First-principles data

When neutral Znᵢ in Y₃Zn in P4/mmm, no. 123 (32-atom supercell) is calculated with r²SCAN, the maximum change in position of a host atom is 0.265 Å. We ran r²SCAN on neutral Vac_C (site 3 of 6) in Si₂C₃ in Cm, no. 8 (50-atom supercell) and found that its maximum change in position of a host atom is 0.333 Å. When neutral Inᵢ in In₅AlAs₅Sb in P3m1, no. 156 (36-atom supercell) is calculated with r²SCAN, the maximum change in position of a host atom is 0.265 Å. We ran r²SCAN on neutral Xeᵢ in BaMg₂As₂O₈ in R3̄, no. 148 (52-atom supercell) and found that its maximum change in position of a host atom is 1.765 Å.